DFT results

- the reaction SiF3CH3* → SiF2CH3* + F* on Si-terminated MnP-type RhSi(011) (axes b < a < c): rev-vdW-DF2 (remark: this method missed its lab check) reaction barrier measured from the adsorbed reactant 0.76 eV, TS energy vs. gas-phase reactant 0.43 eV
- clean h-La2O3(0001) surface, Hf atom (in Cl3Hf; bonded to 3 Cl, and to 2 O of the surface) of the adsorbed product of the step HfCl4 → HfCl3* + Cl*, adsorbed at an areal density of 0.83/nm²: r²SCAN ΔSCF on r²SCAN+rVV10 geometries (remark: not checked against measurements; the product may have lower forms; less sure for a transition metal in a compound) Hf 4f7/2 XPS shift due to initial-state effects, relative to Hf with 4 bonded Cl neighbors in HfCl4 vapor -2.35 eV
- Si(100)-(2×1):Cl with one Cl on each dimer atom, etch step (*Ge)2(*GeCl)SiCl → the surface without it + SiCl2(g) (SiCl2 leaving, with its neighbour's Cl; Ge in place of three of the site's Si neighbours), lateral cell area of 1.18 nm²: r²SCAN+rVV10 (remark: this method missed its lab check on barriers; for the first to leave a perfect terrace) E_a 3.84 eV, backward barrier from the adsorbed product state 0.09 eV, overall barrier including desorption (largest rise from any state to a later one) 4.34 eV
- coincidence interface of Cu(111) with Ru(0001), 13:12 surface unit cells, twist angle 16.1°, in-plane strain in Ru of -2.7% and -2.7%: r2SCAN (remark: an idealized interface) minimum Cu-Ru separation across the interface 2.47 Å
- amorphous In-Ga-Zn-O (In:Ga:Zn = 10:1:1), O atom (bonded to 3 In at 2.08 to 2.25 Å), defect-free quenched configuration #4: LAK on r²SCAN geometries (remark: such values missed their lab check; a learned potential made the glass) ¹⁷O quadrupolar coupling constant C_Q 3.47 MHz
- clean tungsten (110) surface, reaction MoOCl4 → MoOCl3* + Cl* at a full inhibitor layer of 3-hexyne (bound by hexyne → C6H9* + ½ H2; 3.4 per nm²), 1.48 nm² periodic slab, gas held at 10 Pa: transition-state theory on rev-vdW-DF2//r²SCAN+rVV10 (remark: not checked against measurements; a product has no bond to the surface, and might desorb; each molecule is taken to wait as the bound ion; its electronic state is in doubt; with estimated vibrations) log10 of the back-reaction rate constant in s⁻¹ at 400 °C 4.6
- a-InGaZnO4 obtained at a quenching rate of 3 K ps⁻¹, In atom (bonded to 6 O at 2.08 to 2.33 Å), defect-free quenched configuration #3: r2SCAN (remark: such values missed their lab check, which had only other elements; a learned potential made the glass) ¹¹⁵In quadrupole coupling C_Q (eQV_zz/h) 153 MHz, electric field gradient asymmetry parameter 0.67
- amorphous HfO2 with 6.7 OH per 100 Å² of surface, reaction O-H* + MoCl5 → O-MoCl4* + HCl at a full inhibitor layer of bis(dimethylamino)dimethylsilane (bound by SiMe2(NMe2)2 + H* → SiC4H12N* + C2H7N; 1.7 per nm²), 1.19 nm² periodic slab, gas held at 10 Pa: transition-state theory on r²SCAN+rVV10 (remark: not checked against measurements; from a constrained structure, not a true saddle; includes a rearrangement of the surface; one patch of a glass that a learned potential made; with estimated vibrations) common logarithm of the net per-site reaction rate in s⁻¹ at 250 °C, competition from other reactions ignored 2.1, common logarithm of the net per-site reaction rate in s⁻¹ at 400 °C, competition from other reactions ignored 1.6, common logarithm of the net per-site reaction rate in s⁻¹ at 550 °C, competition from other reactions ignored 1.1